r2SCAN+rVV10 run on monoclinic Rb2Na2PaSe4 in No. 12 finished: energy above hull (E_hull) = 46 meV/atom, atomisation energy per atom = 3.86 eV per atom, mass per unit volume = 4.64 g/cm3, formation energy E_f calculated with spin–orbit coupling (SOC) = -1.459 eV per atom
r2SCAN meta-GGA run on orthorhombic Sc2PtZn2 in No. 65 finished: Fermi-level density of states g(EF) in the presence of SOC = 0.51 per eV per atom, cohesive energy with SOC = 3.91 eV per atom
r2SCAN meta-GGA run on monoclinic Pd6Pt3Zn in No. 11 finished: nearest-neighbour Pd–Zn distance = 2.64 Å, nearest-neighbour Pd–Pd distance = 2.71 Å, nearest-neighbour Pd–Pt distance = 2.74 Å
r2SCAN+rVV10 run on rhombohedral K3CuS2 in No. 167 finished: average Bader charge of K = 0.79 e, average Bader charge of Cu = 0.16 e, average Bader charge of S = -1.27 e
r2SCAN meta-GGA run on MgPdCuAu in F-43m, 197Au Mössbauer spectrum finished: ΔEQ(Au) = 0.00 mm/s
r2SCAN meta-GGA run on cubic Sr2HfSnO6 in No. 225 finished: formation enthalpy = -3.05 eV per atom
r2SCAN meta-GGA run on tetragonal Sr2CaZn4Ga3 in No. 115 finished: average Bader charge of Sr = 1.35 e, average Bader charge of Ca = 1.26 e, average Bader charge of Zn = -0.47 e, average Bader charge of Ga = -0.69 e
HSE06 hybrid DFT run on monoclinic RbZn(HSeO3)2Br in No. 13 finished: calculated lowest direct bandgap = 5.67 eV, bandgap calculated with spin–orbit coupling (SOC) = 5.53 eV
r2SCAN meta-GGA run on hexagonal Sr2Cu6P3 in No. 189 finished: reflectivity (450 nm) = 44 %, reflectivity (550 nm) = 37 %, reflectivity (633 nm) = 43 %, reflectivity (650 nm) = 42 %
r2SCAN meta-GGA run on tetragonal SrMg6Ge2 in No. 123 finished: ρλ figure of merit along the worst transport axis = 20.2 ×10⁻¹⁶ Ω m²
r2SCAN+rVV10 run on LaY2AcSe4 in P2/m finished: nearest-neighbour Y–Se distance = 2.86 Å, nearest-neighbour La–Se distance = 3.08 Å, nearest-neighbour Ac–Se distance = 3.10 Å
r2SCAN meta-GGA run on orthorhombic La2PdCu in No. 38 finished: atomic volume = 25.5 A^3/atom
r2SCAN+rVV10 shifted to the HSE06 gap run on monoclinic BaTiS4 in No. 15 finished: refractive index at 34° from [001] at a wavelength of 589 nm = 2.52, refractive index along the b axis at 589 nm = 2.59, refractive index at 589 nm in a direction 28° from the a axis = 2.88
r2SCAN meta-GGA run on rhombohedral TiMo4 in No. 166 finished: Ti 3d orbital occupancy per atom = 2.8, EF-referenced center of mass of the occupied Ti 3d partial DOS = -1.79 eV, Mo 4d orbital occupancy per atom = 5.2, EF-referenced center of mass of the occupied Mo 4d partial DOS = -2.44 eV
r2SCAN meta-GGA run on Ba3(PSe4)(PO4) in P-1 finished: elastic stiffness constant C44 = 8.8 GPa, elastic stiffness constant C55 = 15.8 GPa, elastic stiffness constant C66 = 11.0 GPa, elastic stiffness constant C14 = -0.5 GPa, elastic stiffness constant C15 = 3.5 GPa, elastic stiffness constant C16 = -1.2 GPa
r2SCAN meta-GGA run on tetragonal Rh2PtIn in No. 139 finished: average Bader charge of Rh = -0.18 e, average Bader charge of Pt = -0.51 e, average Bader charge of In = 0.88 e
HSE06 hybrid DFT run on rhombohedral Y8CTe4S3 in No. 166 finished: bandgap calculated with spin–orbit coupling (SOC) = 0.00 eV
r2SCAN shifted to the HSE06 gap run on Na2PbHf3O8 in R3m finished: direct-transition absorption onset at α = 1 × 10⁴ cm⁻¹ = 5.04 eV, calculated energy difference ΔE (absorption onset minus band gap) = 0.45 eV, direct-transition absorption onset at α = 10 × 10⁴ cm⁻¹ = 5.24 eV, direct absorption coefficient at 589 nm = 0.00 per μm, ideal solar cell efficiency for a 0.5 μm thick absorber with direct absorption only = 0.0 %
r2SCAN meta-GGA run on monoclinic La2Co2In2C in No. 12 finished: plasma energy = 2.73 eV, rms band velocity at the Fermi level = 3.05 ×10⁵ m/s, ρλ = 21.9 ×10⁻¹⁶ Ω m², minimum plasma frequency = 1.91 eV, largest principal plasma frequency = 3.44 eV, electrical resistivity times electron mean free path (ρ·λ) for transport along the best axis = 14.5 ×10⁻¹⁶ Ω m²
r2SCAN+rVV10 run on monoclinic CsAuSe3 in No. 15 finished: hole effective mass at 16° from [101] = 0.53 mₑ, hole effective mass along the b axis = 0.83 mₑ, hole effective mass at 7° from [10−1] = 1.1 mₑ
r2SCAN meta-GGA run on cubic HfMnCo2 in No. 225 finished: interband ε2 at 0.5 eV = 29, interband ε2 at 0.75 eV = 13, interband ε2 at 1 eV = 7.3, interband ε2 at 1.25 eV = 8.3, interband ε2 at 1.5 eV = 13, interband ε2 at 2 eV = 21
r2SCAN meta-GGA run on monoclinic La6RhPd3 in No. 14 finished: mean Bader atomic volume of lanthanum = 27.6 Å3, mean Bader atomic volume of rhodium = 31.5 Å3, mean Bader atomic volume of palladium = 34.7 Å3
r2SCAN+rVV10 run on monoclinic BaAg2SiTe2Se2 in No. 5 finished: valence-band hole effective mass at an angle of 6° to the reciprocal axis c* = 0.24 mₑ, effective mass of holes at 6° to the a-axis = 0.42 mₑ, hole effective mass along the b axis = 0.57 mₑ
r2SCAN meta-GGA run on hexagonal Mg2Ni3P in No. 194 finished: optical dielectric constant (real part, 633 nm) = -2.1, ε″(633 nm) = 14
r2SCAN meta-GGA run on hexagonal SrCa2Cu6 in No. 191 finished: reflectivity (450 nm) = 51 %, reflectivity (550 nm) = 55 %, reflectivity (633 nm) = 57 %, reflectivity (650 nm) = 57 %
r2SCAN+rVV10 run on cubic USb in No. 221 finished: interband ε2 at 0.5 eV = 36, interband ε2 at 0.75 eV = 23, interband ε2 at 1 eV = 27, interband ε2 at 1.25 eV = 27, interband ε2 at 1.5 eV = 23, interband ε2 at 2 eV = 20
r2SCAN+rVV10 run on orthorhombic Cs2MgCrS4 in No. 70 finished: energy above hull (E_hull) = 73 meV/atom, atomisation energy per atom = 3.71 eV per atom, mass per unit volume = 3.18 g/cm3
r2SCAN meta-GGA run on Ag3ZnGa3 in P63/m finished: width of the hyperbolic region = 0.00 eV, ⟨ε2^inter⟩ (800–2500 nm) = 83
r2SCAN meta-GGA run on Ag8GeS6 in Pmn21 finished: principal EFG component Vzz at the Ge site = 1.55 ×10²¹ V/m², η of the EFG at Ge = 0.31, abs(CQ) for Ge = 7.34 MHz, highest nuclear quadrupole resonance frequency of germanium = 1.21 MHz
r2SCAN+U+rVV10 run on monoclinic TlFe2Cl6 in No. 5 finished: energy above hull (E_hull) = 98 meV/atom, mass per unit volume = 3.28 g/cm3, formation energy E_f calculated with spin–orbit coupling (SOC) = -1.032 eV per atom
r2SCAN+rVV10 run on C20H15AuN2Sn in C2/c finished: hole effective mass along the b axis = 2.9 mₑ, hole effective mass at 21° from [10−1] = 13 mₑ, hole effective mass at 17° from [101] = 20 mₑ
r2SCAN meta-GGA run on orthorhombic Ag2MgCr2O8 in No. 38 finished: mh* (∥ a) = 3.0 mₑ, hole mass parallel to the c-axis = 3.8 mₑ, hole effective mass along the b axis = 6.9 mₑ